Simulation summary

Si: the Si(001) surface with 1 C, 2 Si and 2 H added, structure f97d5d
functional: r²SCAN
E − E_initial: -0.80 eV

HfO2: monoclinic HfO2 with 1 Si added, and 1 Hf and 2 O removed, in charge state +2, structure a369bb
functional: PBEsol
E − E_initial: 0.22 eV